Computed values

Crystal  Symmetry  Functional  Result
LaNi2Zn10  Fmmm, #69  r2SCAN  unscreened plasma frequency 4.26 eV; RMS Fermi velocity 5.05 ×10⁵ m/s; ρ_0λ product 14.9 ×10⁻¹⁶ Ω m²; minimum plasma frequency 4.18 eV; maximum plasma energy ħω_p 4.34 eV; ρλ product along the best axis 14.3 ×10⁻¹⁶ Ω m²
NiGeF4  Pmn2_1, #31  r2SCAN+U shifted to the HSE06 gap  long-wavelength refractive index 1.59; electronic dielectric constant 2.54; refractive index at 589 nm 1.62; optical birefringence (λ → ∞) 0.009; birefringence at 589 nm 0.013; Abbe no. 36
Cu2CdSiSe4  I-42m, #121  r2SCAN shifted to the HSE06 gap  long-wavelength refractive index 2.74; electronic dielectric constant 7.51; refractive index at 589 nm 3.00; optical birefringence (λ → ∞) 0.048; birefringence at 589 nm 0.076; threshold energy for direct absorption of 1 per micrometer 1.55 eV
SrLa2PtO6  P2_1/c, #14  r2SCAN + spin-orbit coupling  VB spin splitting 0.00 meV; k-linear spin-splitting coefficient of the valence band 0.00 eV Å; spin splitting Δ_CB 0.00 meV; linear spin-splitting coefficient of the conduction band 0.00 eV Å
ordered ScMg0.5Zn2.5  Amm2, #38  r2SCAN  occupation n_3d per Sc atom 2.4; occupied Sc 3d band center relative to the Fermi level -1.53 eV; occupation n_3d per Zn atom 10; occupied Zn 3d band center relative to the Fermi level -7.40 eV
Y3Pt4Si4  Immm, #71  r2SCAN  enthalpy of formation -1.22 eV per atom
Sr3Ni3Si7  Amm2, #38  r2SCAN  R(450 nm) 44 %; R(550 nm) 43 %; R(633 nm) 47 %; R(650 nm) 48 %
FeNiIrZn  I-4m2  r2SCAN  calculated VBM–CBM gap 0.00 eV
Fr2CoO3  Cmcm, #63  HSE06  maximum absolute local magnetic moment on Co (atomic-sphere integration) 2.96 Bohr magnetons; maximum absolute local magnetic moment on O (atomic-sphere integration) 0.50 Bohr magnetons
Ag2BiAlS4  Pmn21  r2SCAN shifted to the HSE06 gap + spin-orbit coupling  index of refraction along a at a wavelength of 589 nm 3.95; refractive index at 589 nm for light polarized along b 2.87; refractive index for 589 nm light polarised parallel to the c-axis 3.19
Ba2Au6Ga  P-3m1, #164  r2SCAN  spectral width of the indefinite-permittivity range 0.00 eV; mean imaginary part of the interband dielectric function from 800 to 2500 nm 32
CaCu5-type YCu5  -  r2SCAN  N(E_F) 0.47 per eV per atom